First-principles data

With rev-vdW-DF2, we obtain for the reaction SiFN(CH3)2* → N(CH3)2* + SiF* on Si-terminated C54-TiSi2(111) a length of the breaking N-Si bond in the transition state of 2.14 Å, a TS imaginary mode frequency with a frozen slab (absolute value) of 51 1/cm, a net Bader charge of the adsorbate at the transition state of -0.75 e and a ΔZPE‡ (forward) of -0.03 eV.
Calculations on the reaction SiF3N(CH3)2* → N(CH3)2* + SiF3* on Si-terminated hexagonal MoSi2(10-11) with rev-vdW-DF2 (remark: the saddle is mainly another motion than the bond's breaking) yield a length of the breaking N-Si bond in the transition state of 1.94 Å, a TS imaginary mode frequency with a frozen slab (absolute value) of 31 1/cm, a net Bader charge of the adsorbate at the transition state of -0.38 e and a ΔZPE‡ (forward) of 0.00 eV.
With rev-vdW-DF2, we obtain for the formation of iPr-amd* and SiCl$_{2}$* from SiCl$_{2}$N(C(CH$_{3}$)(NCH(CH$_{3}$)$_{2}$))(CH(CH$_{3}$)$_{2}$)* on the NiSi$_{2}$(111) surface terminated by Si atoms (iPr-amd: N,N'-diisopropylacetamidinate) a length of the breaking N-Si bond in the transition state of 2.66 Å, a TS imaginary mode frequency with a frozen slab (absolute value) of 83 1/cm, a net Bader charge of the adsorbate at the transition state of -0.73 e and a ΔZPE‡ (forward) of -0.05 eV.
Calculations on the reaction SiN(C(CH3)(NCH(CH3)2))(CH(CH3)2)* → iPr-amd* + Si* on Si-terminated CoSi2(111) (iPr-amd: N,N'-diisopropylacetamidinate) with rev-vdW-DF2 (remark: a much lower path may exist) yield a length of the breaking N-Si bond in the transition state of 2.45 Å, a TS imaginary mode frequency with a frozen slab (absolute value) of 51 1/cm, a net Bader charge of the adsorbate at the transition state of -0.26 e and a ΔZPE‡ (forward) of -0.10 eV.